At the r2SCAN level, Au2 Ca1 Ga1 (Pnma) shows an interband ε2 (0.5 eV) of 50, an interband ε2 (0.75 eV) of 46, an interband ε2 (1 eV) of 50, an interband ε2 (1.25 eV) of 27, an interband ε2 (1.5 eV) of 24 and an interband ε2 (2 eV) of 19.
At the r2SCAN+rVV10 level, Hf1 Sb4 Sc3 (Cmmm) shows an interband ε2 (0.5 eV) of 8.9, an interband ε2 (0.75 eV) of 11, an interband ε2 (1 eV) of 10, an interband ε2 (1.25 eV) of 11, an interband ε2 (1.5 eV) of 12 and an interband ε2 (2 eV) of 14.
At the r2SCAN level, LaAgInGa2 (I-4m2) shows an interband ε2 (0.5 eV) of 31, an interband ε2 (0.75 eV) of 32, an interband ε2 (1 eV) of 35, an interband ε2 (1.25 eV) of 33, an interband ε2 (1.5 eV) of 23 and an interband ε2 (2 eV) of 23.
At the r2SCAN level, In2 Mg9 Sn1 (P4/mmm) shows an interband ε2 (3 eV) of 8.3 and an interband ε2 (5 eV) of 1.3.
At the r2SCAN level, Al1 Ir1 Pt1 Sc1 (F$\bar{4}$3m) shows an interband ε2 (0.5 eV) of 71, an interband ε2 (0.75 eV) of 22, an interband ε2 (1 eV) of 28, an interband ε2 (1.25 eV) of 17, an interband ε2 (1.5 eV) of 15 and an interband ε2 (2 eV) of 12.
At the r2SCAN level, Fe1 La1 Si2 (R$\bar{3}$m) shows an interband ε2 (0.5 eV) of 47, an interband ε2 (0.75 eV) of 36, an interband ε2 (1 eV) of 34, an interband ε2 (1.25 eV) of 23, an interband ε2 (1.5 eV) of 20 and an interband ε2 (2 eV) of 13.
At the r2SCAN level, Cu8 In3 Mg1 (P3m1) shows an interband ε2 (3 eV) of 11 and an interband ε2 (5 eV) of 5.5.
According to r2SCAN, TiMn3Ga2C2 (P3m1) has an interband ε2 (0.5 eV) of 57, an interband ε2 (0.75 eV) of 39, an interband ε2 (1 eV) of 27, an interband ε2 (1.25 eV) of 25, an interband ε2 (1.5 eV) of 25 and an interband ε2 (2 eV) of 25.